First-principles data

Calculations on YScIn2N4 (P4mm) (biaxially strained by -2% in the (001) plane) with HISS yield an average volume per atom of 12.3 A^3/atom.
With r2SCAN, we obtain for CdHOBr (P63mc) an average volume per atom of 16.4 A^3/atom.
With PET-OMAD-S (machine-learned potential), we obtain for KCdP (P-6m2) an average volume per atom of 27.6 A^3/atom.
With MS2, we obtain for YAgCuSi2 (I-4m2) an average volume per atom of 16.8 A^3/atom.
With PBEsol, we obtain for In3GaAlAs2Sb3 (Cm) an average volume per atom of 29.5 A^3/atom.
Calculations on Ta3VC2Si2 (Pm) with SOGGA yield an average volume per atom of 13.0 A^3/atom.
With rVV10, we obtain for 2H-WTe2 (-0.8% [0001] uniaxial strain) an average volume per atom of 26.5 A^3/atom.
Calculations on Hf2Nb2Zn (I4/mmm) with MACE-MPA-0 (machine-learned potential) yield an average volume per atom of 19.1 A^3/atom.
Calculations on hexagonal MnCoGe (P63/mmc) (+2.4% biaxial strain in the (10-10) plane) with HSEsol yield an average volume per atom of 13.1 A^3/atom.
With r2SCAN, we obtain for Pd4S (P-421c) (+3.6% [100] uniaxial strain) an average volume per atom of 15.1 A^3/atom.
Calculations on La2NiSn (R3m) with OFR2 yield an average volume per atom of 24.4 A^3/atom.
Calculations on MgY2Te4 (R-3m) with PET-MAD-S 1.6+D3(BJ) (machine-learned potential) yield an average volume per atom of 32.0 A^3/atom.
With PBEsol, we obtain for BaSr2ZrAl2O9 (P-3m1) (-1% biaxial strain in the (0001) plane) an average volume per atom of 12.0 A^3/atom.
Calculations on NbWRu6Si4 (I4/mmm) with HISS yield an average volume per atom of 12.9 A^3/atom.
With SCAN+rVV10, we obtain for HfCoGe2Si2 (R3m) an average volume per atom of 15.7 A^3/atom.
With r2SCAN, we obtain for Sc2HgAl (P4/mmm) an average volume per atom of 20.4 A^3/atom.